Computed values

| Crystal | Space group | Functional | Cell volume per atom [Å^3/atom] |
|---|---|---|---|
| Au2AgSn2 intermetallic | #156 | PBE | 23.3 |
| CdZn4Te5 (cadmium zinc telluride) | #119 | PBE | 30.8 |